DFT results

Calculations on SrGe2 (space group I41/amd) with r²SCAN yield a calculated band gap E_g of 0.00 eV.